formula; functional; energy from the start [eV]
Si: silicon with 1 B and 1 Sb added, and 4 Si removed, structure 533a60; r²SCAN; -2.15